Calculated properties

| crystal | symmetry | functional | crystal density [g/cc] | energy relative to the most stable decomposition products [meV atom⁻¹] | cohesion energy [eV/atom] | total DOS at the Fermi energy [per eV per atom] | lab value |
|---|---|---|---|---|---|---|---|
| U2Co3Al | P63/mmc | DFT (r2SCAN) | 12.91 | 51 | 5.00 | 1.02 | density = 12.97 g/cm³ (MgZn2 type, X-ray density) |